Computed values

| Crystal | Space group | Case | Method | Result |
|---|---|---|---|---|
| KVO3·H2O | P212121 | - | r2SCAN | magnetic moment 0.00 μB/atom |
| TiO₂ | Cmce, #64 | - | r2SCAN | magnetic moment 0.00 μB/atom |
| AcN | Fm3̄m, #225 | - | r2SCAN+rVV10 | volume 21.0 Å³/atom |
| Ca2MgSeS2 | P3m1 | - | r2SCAN | density 3.10 g/cm^3; decomposition energy ΔE_d (compound minus competing phases) 39 meV/atom; cohesive energy of the solid 4.50 eV/atom |
| SnF₂ | Pbcn, #60 | - | HSE06 | calculated bandgap 3.94 eV |
| GdBi₁₅Te₁₅Se₁₆S(12̄0) slab | P1, #1 | - | r2SCAN+rVV10 | surface energy per unit area 0.34 J/m^2 |
| Fe₂Co₃P | P3̄m1, #164 | - | r2SCAN | formation energy per atom -0.21 eV/atom |
| SrHf(AsO₄)₂ | C2/m, #12 | - | HSE06 | calculated bandgap 5.87 eV |
| Co₁₆Ir₃ | P3̄m1, #164 | - | r2SCAN | formation energy per atom 0.06 eV/atom |
| Cs₂TlBiO₃(111) slab | P2₁3, #198 | - | r2SCAN | surface energy per unit area 0.28 J/m^2 |
| Ti₂Cu₂P₃(101̄0) slab | P6₃/mmc, #194 | - | r2SCAN | surface energy per unit area 0.97 J/m^2 |
| Li3Ti3Mo4Si4N16 | P3m1 | (0001) surface | r2SCAN | surface energy per unit area 0.03 J/m^2 |
| KZrAsSe | R3m, #160 | - | r2SCAN | volume 26.3 Å³/atom |
| RbBaHf₆N₉ | P312, #149 | - | r2SCAN | modulus of elasticity in shear 79 GPa; Young's modulus E 201 GPa |
| Mg₇VO₈ | Fm3̄m, #225 | - | r2SCAN | density 3.85 g/cm^3; decomposition energy ΔE_d (compound minus competing phases) 16 meV/atom; cohesive energy of the solid 5.33 eV/atom |
| CuCdGaS3 | Cm | - | r2SCAN | clamped-ion permittivity ε_∞ computed with the r2SCAN functional 7.17 |